First-principles data

* N dangling bond (backed by two Si) with added F near the interface of Si3N4 on the polar faces of Al0.25Ga0.75N, 1.8 Å into the amorphous Si3N4 from interface 2, the N face, (000-1), of Al0.25Ga0.75N against Si3N4: HSE (remark: one site in one model; this method missed its lab check) Fermi contact coupling of 14N at the atom carrying the most spin, charge state +1 36.3 MHz
* N_O near the a-HfO2/a-InGaZn4O7 interface, 6.5 Å into the amorphous InGaZn4O7 from interface 2, at a site bonded to 1 Ga + 1 In + 2 Zn: HSE (remark: one site in one model; this method missed its lab check) Fermi contact coupling of 14N at the atom carrying the most spin, charge state +2 34.2 MHz
* Ga vacancy with added 3 H near the interface of SiO2 on the polar faces of GaN, 3.3 Å into the GaN from interface 1, the Ga face, (0001), of GaN against SiO2: HSE (remark: one site in one model; this method missed its lab check) Fermi contact coupling of 14N at the atom carrying the most spin, charge state +1 29.3 MHz
* Al vacancy near the interface of pseudomorphic Al0.5Ga0.5N on GaN(0001), 4.1 Å into the Al0.5Ga0.5N from interface 1, the Ga face, (0001), of GaN against Al0.5Ga0.5N, at a site bonded to 4 N: HSE (remark: one site in one model; the defect moves or rebonds away from this site; this method missed its lab check) Fermi contact coupling of 14N at the atom carrying the most spin, charge state +4 30.4 MHz
* substitutional nitrogen (N_O) with additional hydrogen near the a-HfO2/a-InGa3Zn2O8 heterointerface, 0.6 Å into the amorphous InGa3Zn2O8 from interface 1: HSE (remark: one site in one model; the passivant doesn't stay bonded at the defect; this method missed its lab check) Fermi contact coupling of 14N at the atom carrying the most spin, charge state +1 26.5 MHz
* N_O near the a-Al2O3/a-InGaZnO4 interface, 6.6 Å into the amorphous InGaZnO4 from interface 2, at a site bonded to 2 Ga + 1 In + 1 Zn: HSE (remark: one site in one model; this method missed its lab check) Fermi contact coupling of 14N at the atom carrying the most spin, charge state 0 18.1 MHz
* Si dangling bond (backed by three C) with the Si replaced by N, near the interface of Al2O3 on 4H-SiC(0001), 0.9 Å into the 4H-SiC from interface 1, the Si face, (0001), of 4H-SiC against Al2O3: HSE (remark: one site in one model; this method missed its lab check) Fermi contact coupling of 14N at the atom carrying the most spin, charge state -1 55.2 MHz
* Ga-site vacancy close to the Al2SiO5/GaN(0001) interface, 0.8 Å into the GaN from interface 1, the Ga face, (0001), of GaN against Al2SiO5, at a site bonded to 3 N + 1 O: HSE (remark: one site in one model; this method missed its lab check) Fermi contact coupling of 14N at the atom carrying the most spin, charge state -2 37.4 MHz